Computed values

Task: estimate the transition-state theory with Eckart tunneling on PW6B95-D3(BJ)//ωB97X-D3(BJ) result for the homogeneous gas reaction in which TaCl5 and GeH4 swap ligands to yield TaHCl4 and GeH3Cl (remark: not checked against measurements).
Answer: log10 of the rate constant in cm³ molecule⁻¹ s⁻¹ (100 °C, high-pressure limit) -25.2, log10 of the rate constant in cm³ molecule⁻¹ s⁻¹ (200 °C, high-pressure limit) -22.6, log10 of the rate constant in cm³ molecule⁻¹ s⁻¹ (300 °C, high-pressure limit) -20.9 and log10 of the rate constant in cm³ molecule⁻¹ s⁻¹ (400 °C, high-pressure limit) -19.6

Q: What does RPBE on rescaled r2SCAN geometries give for the He_i defect in Ni2Si (space group Pnma) (in equilibrium with helium at 1 bar, assuming no compound precipitates) (remark: not checked against measurements)?
A: The log10 of the solubility in He atoms per host atom (100 °C) is -69.8, the log10 of the solubility in He atoms per host atom (400 °C) is -41.8 and the log10 of the solubility in He atoms per host atom (800 °C) is -28.8.